According to scalar-relativistic ωB97M-V, an isolated pair of neutral Ge and Ir atoms (lowest electronic state found, head-on collision, by centre-of-mass energy) (remark: not checked against measurements; lacks spin-orbit coupling, which matters here) has a closest-approach distance at 1 eV of 1.731 angstrom, a closest-approach distance at 3 eV of 1.676 angstrom, a closest-approach distance at 10 eV of 1.551 angstrom, a closest-approach distance at 30 eV of 1.372 angstrom, a closest-approach distance at 100 eV of 1.133 angstrom and a closest-approach distance at 300 eV of 0.901 angstrom.
At the scalar-relativistic Hartree-Fock level, the Mg–Cd pair (neutral atoms, isolated) (head-on impact, CM-frame energies, lowest electronic state obtained) (remark: not checked against measurements) shows a closest-approach distance at 1 eV of 2.537 angstrom, a closest-approach distance at 3 eV of 2.101 angstrom, a closest-approach distance at 10 eV of 1.633 angstrom, a closest-approach distance at 30 eV of 1.301 angstrom, a closest-approach distance at 100 eV of 1.010 angstrom and a closest-approach distance at 300 eV of 0.759 angstrom.
At the scalar-relativistic CCSD(T) level, the Sn–Cs pair (neutral atoms, isolated) (head-on impact, CM-frame energies, lowest electronic state obtained) (remark: not checked against measurements) shows a closest-approach distance at 1000 eV of 0.746 angstrom and a closest-approach distance at 3000 eV of 0.535 angstrom.
According to scalar-relativistic LDA, an isolated pair of neutral Ge atoms (lowest electronic state found, head-on collision, by centre-of-mass energy) (remark: not checked against measurements) has a closest-approach distance at 1000 eV of 0.580 angstrom and a closest-approach distance at 3000 eV of 0.4043 angstrom.